Calculated properties

When the band of the antisymmetric Si-O stretch of O bonded to two Si (one mode per cell) at the reacting site after the step O-H* + Si(nPr)Cl3 → O-Si(nPr)Cl2* + HCl on α-cristobalite SiO2(101) with 4.9 single silanols per nm² (1.6 nm² cell) is calculated with r2SCAN+rVV10 (remark: the product may have lower forms), the mean length of the stretching bonds is 1.622 Å and the Cartesian force constant between the bond's two atoms (along the bond) is 25.9 eV/Å². When an O atom (bonded to 1 In and 3 Zn; to 2 In and 2 Zn without the defect; 2.71 Å from the defect) at interstitial H (charge +1; as a hydroxyl; nearest metals Zn at 2.3 Å, Ga at 2.4 Å, Zn at 2.8 Å, Zn at 2.9 Å and Zn at 3.1 Å) in low-density amorphous structure of InGaZnO4 at 5.53 grams per cubic centimetre is calculated with HSE06 on r2SCAN geometries (remark: such values missed their lab check; a learned potential made the glass; the sign means little, as η is near 1), the quadrupole coupling C_Q of ¹⁷O is 3.12 MHz. We ran HSE06 ΔSCF on r2SCAN+rVV10 geometries on a surface Si atom (bonded to 3 Si, and to O of the adsorbate; level with the adsorbate-free surface's top heavy atom) beside reacted 2,2,6,6-tetramethyl-3,5-heptanedione (enol) (turned into C11H21O2 (with H from the slab, on Si)) on dimerized Si(100) (2×1) with a monolayer of H, one on each dimer atom (areal coverage of 0.42 per square nanometer) (remark: its lab check passed, but had no case like this; other products may be lower) and found that its core-level Si 2p3/2 binding energy (from the vacuum level of the adsorbate-free surface, calibrated to one measured line) is 104.83 eV and its core-level Si 2p3/2 binding-energy shift (relative to the substrate's own line) is 0.92 eV. When the reaction O(surface) + F2(g) → 2 F(surface) + 1/2 O2(g) on pre-fluorinated monoclinic HfO2(-111) (rearranged, F-bearing) that has lost 1.5 O/nm² and gained 2 F in place of each lost atom (1.31 nm² supercell) is calculated with RPBE//r2SCAN+rVV10 (remark: not checked against measurements; a rebuilt layer, which a real surface needn't reach), the mean reaction energy (from zero up to this coverage) is -4.25 eV. We ran r2SCAN+rVV10 on MoO2Cl2 adsorbed on a full inhibitor layer of ethanethiol (bound by EtSH → C2H5S* + ½ H2; 5.9 per nm²) on bare Mo(110) (1.54 nm² cell) (remark: not checked against measurements; it binds more strongly between the inhibitors; the adsorbed precursor is ionized, so this holds only at about one per cell) and found that its molecular adsorption energy (negative if bound) is -1.26 eV. We ran CCSD(T)//ωB97X-D3(BJ) on the gas-phase ion-pair formation e⁻ + Sn(O)Me → SnMe⁺ + O⁻ + e⁻ (remark: not checked against measurements) and found that its thermochemical threshold energy at 0 K is 9.04 eV. We ran transition-state theory on HSE06-D3(BJ)//r2SCAN+rVV10 on aniline adsorbed on amorphous Si3N4 with 4.3 F and 4.3 NH per nm² (1.16 nm² cell, gas at 10 Pa) (remark: not checked against measurements; one patch of a glass that a learned potential made; the slab has a lower form) and found that its log10 of the equilibrium fractional coverage by the intact molecule, ignoring reactions (250 °C) is -5.5. We ran transition-state theory on rev-vdW-DF2//r2SCAN+rVV10 on RuO4 adsorbed on a full inhibitor layer of butylamine (bound by BuNH2 → C4H10N* + ½ H2; 2.5 per nm²) on bare Ru(0001) (1.57 nm² cell) (remark: not checked against measurements; with estimated vibrations) and found that its Arrhenius activation energy of molecular desorption (250 °C) is 4.52 eV, its log10 of the rate constant of molecular desorption in s⁻¹ (150 °C) is -36.2, its log10 of the rate constant of molecular desorption in s⁻¹ (250 °C) is -25.8 and its log10 of the rate constant of molecular desorption in s⁻¹ (350 °C) is -18.9. We ran rev-vdW-DF2 on the cyclo-CCH2CH2CHCCHCH2CH adsorption structure on Ir(111) and found that its shortest bond from adsorbate C to surface Ir is 2.04 Å and its longest C-C bond length within the adsorbate is 1.54 Å.